DFT results

AlCl(ads) on Ru(0001), slab cell with a surface area of 1.02 nm² | RPBE//rev-vdW-DF2 (remark: not checked against measurements) | coverage-averaged adsorption energy at 1.0/nm², per adsorbate, negative when stable: -2.63 eV | coverage-averaged adsorption energy at 7.9/nm², per adsorbate, negative when stable: -2.79 eV | coverage-averaged adsorption energy at 8.8/nm², per adsorbate, negative when stable: -2.59 eV